First-principles data

Within r2SCAN+rVV10, TlNa3Br6 in P21/c is found to have a mass per unit volume of 4.43 g/cm3, a formation energy ΔE_cp relative to the most competing phases of 21 meV per atom and a cohesive energy (E_coh) of 2.75 eV atom⁻¹.
Within r²SCAN, Cu4TlTe3 in P4/mmm (no spin) is found to have a ΔE_f of -0.1 eV atom⁻¹.
NaSbTe2 in R-3m was studied in r2SCAN+rVV10, where its Wulff shape elongation equals 1.01, its flatness of the Wulff construction equals 1, its Wulff area fraction of the main facet family equals 49 %, its mean surface energy of the equilibrium morphology equals 0.34 J m-2, its formation energy of a 5-nanometer particle equals -0.445 eV atom⁻¹ and its sphericity of the Wulff shape equals 0.92.
Within HSE, BiCa23Ge4O32 in Amm2 (remark: the magnetic order is undecided) is found to have a largest atom-resolved magnetic moment of 0.12 μB and a μ_0M_s of 0.01 T.